Calculated properties

HSE06 + spin-orbit coupling gives hole carriers in GeS₂ (P4₂/nmc) a highest power factor over relaxation time (300 K) of 35 ×10¹⁰ W/(m K² s), a highest power factor over relaxation time (600 K) of 70 ×10¹⁰ W/(m K² s) and a highest power factor over relaxation time (900 K) of 95 ×10¹⁰ W/(m K² s).

DFT-r2SCAN gives Cu2InGaSe4 (I-42m) (at 300 K) a frequency below which heat is carried in 100 nm grains (50%) of 43 cm-1 and a frequency below which heat is carried in 100 nm grains (90%) of 98 cm-1.

r2SCAN + spin-orbit coupling gives hole carriers in BaMg₅Sb₄ (barium magnesium antimonide) (P-3m1) (remark: The undoped crystal's own electrons and holes change the coefficient by 10 μV/K or more up to 10¹⁸ per cm³ at 600 K and up to 10¹⁹ at 900 K, and the second set's often at heavier doping and lower temperature too. Those values, of which some even have their sign reversed, hang on the gap, and on giving electrons and holes the same relaxation time. r2SCAN usually makes a gap too narrow. HSE06 gives these bands a gap of 0.65 eV) a Seebeck coefficient at 600 K (doping 1e+18 per cm³) of 457 μV/K, a Seebeck coefficient at 600 K (doping 1e+19 per cm³) of 294 μV/K, a Seebeck coefficient at 600 K (doping 1e+20 per cm³) of 140 μV/K and a Seebeck coefficient at 600 K (doping 1e+21 per cm³) of 45 μV/K.

r2SCAN+rVV10 predicts that MgCdZn2Se4 (I-42m) has a highest mode slope of 9.3 cm-1/GPa, a highest mode Gruneisen parameter of 1.77, a least Gruneisen parameter of modes from 50 cm-1 of -1.9 and a bulk modulus of 59 GPa.